DFT results

Ca$_2$LaNi$_2$ (No. 15) by r2SCAN -> mean Bader basin volume (Ca) 18.6 Å³, mean Bader basin volume (La) 30.6 Å³, mean Bader basin volume (Ni) 28.0 Å³